Calculated properties

With r2SCAN+rVV10, we obtain for a reconstructed fluorinated rutile TiO₂(110) with terminal and bridging F, after replacing 5.2 O per nm² by 2 F each (1.15 nm² cell) (remark: a rebuilt layer, which a real surface needn't reach; from a provisional projection; sensitive to the slab's thickness) a mean ICOHP of the intact back bonds to F, O before the modification (lifted surface Ti bonded to 2 F of the added atoms) of -3.89 eV and a mean ICOHP of the intact back bonds to F, O after the modification (lifted surface Ti bonded to 2 F of the added atoms) of -3.42 eV.

Calculations on a rearranged form of fluorinated hexagonal La2O3(0001), with F, after replacing 5.0 O per nm² by 2 F each (1.20 nm² cell) with r2SCAN+rVV10 (remark: from a provisional projection) yield an ICOHP before modification, averaged over the intact back bonds to the F and O neighbors of surface La that goes on to bind 1 added F of -3.11 eV and a mean ICOHP of the unbroken La–F and La–O backbonds after surface modification (surface La bound to 1 of the added F atoms) of -3.20 eV.